DFT results

HSE06 ΔSCF on r2SCAN+rVV10 geometries predicts that an F atom (bonded to Si; one of 2 alike) of intact adsorbed SiF4 on pristine (101) facet of anatase TiO2 (surface concentration Γ = 0.86 nm⁻²) (remark: not checked against measurements; at best metastable, as a reacted form is lower) has a core-level F 1s binding-energy shift (relative to F bonded to Si in gaseous SiF4) of -3.01 eV.